Computed values

| Compound | Symmetry | System | Method | Result |
|---|---|---|---|---|
| Ru4Si3Ge3 | C222 | - | LDA | theoretical band gap 0.30 eV |
| MoCoGaC | #187 | - | PET-OMat-S (machine-learned potential) | shear modulus (Hill average) 84.79 GPa; Young's modulus (Hill average) 220.2 GPa; energy relative to the P-3m1 structure 3.24 meV/atom; Poisson's ratio (Hill average) 0.298; longitudinal speed of sound in a polycrystal 6.013 km/s; transverse speed of sound in a polycrystal 3.225 km/s |
| Cu8SF6 | #148 | - | HSE12s | theoretical smallest direct gap 1.494 eV |
| BeHgZn2Se4 | R3m | +3% uniaxial strain along [0001] | HSEsol | theoretical smallest direct gap 0.972 eV |
| LaAg2GeSb | P4/nmm | - | PBEsol | formation energy -0.49 eV/atom |
| namansilite (NaMnSi2O6) | - | FM spin arrangement | r2SCAN | largest spin moment on one atom 3.715 μB |
| Ag2GeTe3 | #36 | biaxially strained by -4.5% in the (100) plane, cell otherwise fixed | SCAN0 | theoretical smallest direct gap 1.624 eV |
| Ba2TiPbO6 | #123 | keeping the Ba2TiRuO6 lattice | HSE06 | theoretical smallest direct gap 2.847 eV |